1. GaB3As3Bi (space group P3m1): GGA-PBEsol mean atomic volume 17.3 A^3/atom
2. GaNb5 (space group P2/m): PET-MAD-S 1.6 (machine-learned potential) mean atomic volume 17.6 A^3/atom
3. CdZnAs2O7 (space group Cc): HISS+SOC calculated band-gap energy 5.13 eV
4. TiZr4 (space group I4/m): r2SCAN+SOC ΔHf 0.08 eV atom⁻¹